Simulation summary

When ordered Hf$_{0.25}$Ti$_{0.75}$O$_{2}$ in Cmmm, No. 65 ((100) biaxial strain, ε = -1.5%) is calculated with optB88-vdW (remark: doubtful), the conduction-band effective mass is 0.86 m_e.
We ran DFT (PBE) on Sc2InN3 in P-3m1 (+2.4% shear strain between [0001] and [1-100]) (remark: doubtful) and found that its conduction-band effective mass is 0.37 m_e.
We ran DFT (PBEsol) on LaN$_{3}$O$_{6}$ in R3m, No. 160 ((0001) biaxial strain, ε = -1.2%) (remark: doubtful) and found that its conduction-band effective mass is 3.50 m_e.
We ran DFT (PBEsol) on H-LaBO$_{3}$ in P2$_{1}$/m, No. 11 ([001] axis strained uniaxially by +2%) and found that its conduction-band effective mass is 1.81 m_e.
When AlSc$_{2}$InN$_{4}$ in P$\bar{4}$m2, No. 115 (+1.5% biaxial (001) strain at constant perpendicular cell length) is calculated with DFT-LDA, the conduction-band effective mass is 0.33 m_e.
When unstrained SiC (α, P63mc) is measured, the electron mass is 0.6 m_e (averaged effective mass). When 39R-SiC ((0001) biaxial strain, ε = +4.5%) is calculated with mBJ, the conduction-band effective mass is 0.47 m_e.
We ran DFT (PBE) on cubic perovskite CaSnO3 in Pm-3m and found that its conduction-band effective mass is 0.22 m_e.
When vacancy-ordered double perovskite Rb2TeCl6 in Fm-3m is calculated with AM05, the conduction-band effective mass is 0.64 m_e.
We ran DFT (PBE) on ScGaMgO4 in R3m (+4.5% biaxial strain in the (10-10) plane) and found that its conduction-band effective mass is 0.39 m_e.
We ran RPBE on Li$_{7}$SbO$_{6}$ in R3, No. 146 (+3.6% [1$\bar{1}$00]/[11$\bar{2}$0] shear strain) and found that its conduction-band effective mass is 0.66 m_e.
We ran DFT (PBEsol) on GeSi2O6 in C222 (at 3 GPa) and found that its conduction-band effective mass is 0.54 m_e.
When NbTaLi$_{8}$K$_{2}$O$_{10}$ in P1, No. 1 (+1.6% biaxial (010) strain at constant perpendicular cell length) is calculated with optB88-vdW (remark: doubtful), the conduction-band effective mass is 5.48 m_e.
We ran DFT (PBEsol) on PbZnSnSe4 in I-4 and found that its conduction-band effective mass is 0.73 m_e.
We ran DFT (PBEsol) on AlGa$_{2}$N$_{3}$ in Cm, No. 8 and found that its conduction-band effective mass is 0.22 m_e.
When YIn2GaO6 in R3 is calculated with DFT (PBE), the conduction-band effective mass is 0.25 m_e.
When sinoite (Si$_{2}$N$_{2}$O) ([100] axis strained uniaxially by +1.2%) is calculated with DFT-LDA, the conduction-band effective mass is 0.48 m_e.